Simulation summary

Task: estimate the DFT-HSE06 result for Tl substituting for Al (13-fold site) in Mn2FeAl3 [P4/mmm] (1 in 12) (remark: doubtful: it includes the strain energy of another functional's geometry).
Answer: energy of substitution 1.99 eV

Task: estimate the MACE-MPA-0 (machine-learned potential) result for BaPb₃Ti₂Nb₂O₁₂ [I4mm].
Answer: mean atomic volume 13.7 Å³ per atom

Q: What does DFT-HSE06 give for neutral interstitial hydrogen (Hᵢ) in In₅Al₂As₆Sb [Cm] (calculated in a cell of 28 atoms)?
A: The theoretical widest band gap in the vicinity of the Fermi level is 0.638 eV and the theoretical highest occupied to lowest unoccupied eigenvalue gap is 0.000 eV.

Q: What does DFT-r2SCAN give for MnCoRh₂Al₄ [I4mm] (remark: doubtful)?
A: The net magnetic moment μ is 0.28 μB/atom.

Task: estimate the CAM-B3LYP result for neutral antisite thallium on the molybdenum sublattice (Tl_Mo) (5-fold site) in TlMo₂O₂Cl₇ [P1̄] (calculated in a cell of 24 atoms) (remark: doubtful).
Answer: theoretical widest band gap in the vicinity of the Fermi level 3.780 eV, theoretical highest occupied to lowest unoccupied eigenvalue gap 3.780 eV, total spin moment per cell 1 Bohr magnetons and largest on-site spin moment 0.860 Bohr magnetons

Task: estimate the PET-OMAD-S (machine-learned potential) result for Pt8Au [Immm].
Answer: K0 248 GPa

Q: What does r2SCAN+rVV10 give for Sb substituting for Te in InGaSTe [P-6m2] (1 in 8) (remark: doubtful: the moment doesn't fit the electron count, so bands are partly filled on this k-mesh)?
A: The theoretical highest occupied to lowest unoccupied eigenvalue gap is 0.000 eV.

Task: estimate the r2SCAN+D4 result for an ultrathin sheet of LaH₂Cl [R3̄m] (layer count 2).
Answer: theoretical E_gap 2.63 eV

Task: estimate the N12 result for CaLa₂Ni₄Ga₂ [C2/m].
Answer: average DOS within approximately ±0.4 eV of the Fermi level 0.684 states/eV per atom

Q: What does DFT-PBEsol give for CaMgLa₂ [P4/mmm]?
A: The average DOS within approximately ±0.2 eV of the Fermi level is 1.036 states/eV per atom, the average Fermi velocity is 2.680 10⁵ m/s, the Voigt–Reuss–Hill shear modulus is 15.05 GPa, the Young's modulus (Voigt–Reuss–Hill average) is 38.17 GPa, the C11 is 42.37 GPa and the C12 is 23.51 GPa.

Q: What does optB88-vdW give for the ZnInNO (010) surface [Pmc2₁] (film thickness 5.8 Å) (remark: doubtful: the cells may differ in a second way, such as a distortion that only some of them made, so their differences needn't come from the stated change)?
A: The CBM depth below vacuum is 4.84 eV.

Q: What does DFT-PBEsol give for the ordered In₀.₆Al₀.₄P₀.₆Sb₀.₄ (010) surface [Cm] (film thickness 4.2 Å)?
A: The CBM depth below vacuum is 3.70 eV.